First-principles data

C on O's site with added F near the interface of amorphous SiO2 on amorphous InGaZnO4, 4.0 Å into the amorphous InGaZnO4 from interface 1 / HISS (remark: one site in one model; one charge is only metastable; the glass itself may hold the carrier; includes a wider rearrangement of the stack; an unsure charge correction; the same calculation in HSE06 missed its lab check) / thermodynamic transition level ε(+5/+3) relative to the valence band maximum of amorphous InGaZnO$_{4}$: 3.77 eV
an O vacancy with added N near the interface of amorphous Al2O3 on amorphous InGaZnO4, 2.4 Å into the amorphous InGaZnO4 from interface 1 / HSE06 (remark: one site in one model; a metastable level; the glass itself may hold the carrier; the defect moves or rebonds away from this site; includes a wider rearrangement of the stack; this method missed its lab check) / thermodynamic transition level ε(+5/+4) relative to the valence band maximum of amorphous InGaZnO$_{4}$: 2.25 eV